Ca16N8ClF7 (P-1); hybrid DFT (HSE06); mean atomic volume 16.0 Å3/atom
W2Mo (Fd-3m); DFT (r2SCAN); mean atomic volume 16.6 Å3/atom